DFT results

formula, system, method, remark, result
amorphous HfO2 with 6.7 OH per nm², "reaction O-H* + LaCp3 → O-La(C5H5)2* + CpH (LaCp3 = tris(cyclopentadienyl)lanthanum) at a full inhibitor layer of (dimethylamino)trimethylsilane (bound by SiMe3(NMe2) + H* → SiC3H9* + C2H7N; 2.5 per nm²), 1.19 nm² cell, gas at 10 Pa", transition-state theory on HSE06-D3(BJ)//r2SCAN+rVV10, not checked against measurements; one patch of a glass that a learned potential made; with estimated vibrations, "log10 of the site-normalised net rate (s⁻¹) at 150 °C, parallel reactions not considered -14.1; log10 of the site-normalised net rate (s⁻¹) at 250 °C, parallel reactions not considered -11.6; log10 of the site-normalised net rate (s⁻¹) at 350 °C, parallel reactions not considered -10.1"
"TiN (100), bare", "RuO4 adsorbed on a full inhibitor layer of methanethiol (bound by MeSH → CH3S* + ½ H2; 6.2 per nm²), lateral cell area 1.78 nm², under 10 Pa of gas", transition-state theory on rev-vdW-DF2//r2SCAN+rVV10, not checked against measurements; with estimated vibrations, "lg θeq for molecular adsorption at 250 °C, with no reactions considered -0.2"
bare Ru(0001), "reaction Ru(EtCp)2 → C14H17Ru* + H* (by C-H scission; Ru(EtCp)2 = bis(ethylcyclopentadienyl)ruthenium) at a full inhibitor layer of octylphosphonic acid (bound by OctPO3H2 → PC8H18O3* + ½ H2; 5.7 per nm²), less one molecule per cell,, 1.57 nm² cell, gas at 10 Pa", transition-state theory on rev-vdW-DF2//r2SCAN+rVV10, "not checked against measurements; from a constrained structure, not a true saddle; the reference layer relaxed to a lower form; with estimated vibrations", Arrhenius activation energy of the surface reaction starting from the adsorbed state at 250 °C 3.56 eV; decadic logarithm of the rate coefficient in s⁻¹ for reaction out of the adsorbed state at 250 °C -21.4; log10 of the reaction probability per impingement at T = 250 °C -34.9
amorphous SiO2 with 4.1×10¹⁴ OH/cm², "reaction [C8H17O3P]H* + Ru(EtCp)2 → [C8H17O3P]Ru(EtCp)* + EtCpH (Ru(EtCp)2 = bis(ethylcyclopentadienyl)ruthenium) at a full inhibitor layer of octylphosphonic acid (bound by OctPO3H2 + OH* → PC8H18O3* + H2O; 4.1 per nm²), lateral cell area 1.45 nm², under 10 Pa of gas", transition-state theory on rev-vdW-DF2//r2SCAN+rVV10, "not checked against measurements; from a constrained structure, not a true saddle; one patch of a glass that a learned potential made; the slab has a lower form; with estimated vibrations", Arrhenius activation energy of the surface reaction starting from the adsorbed state at 250 °C 5.64 eV; decadic logarithm of the rate coefficient in s⁻¹ for reaction out of the adsorbed state at 250 °C -43.3; log10 of the reaction probability per impingement at T = 250 °C -57.1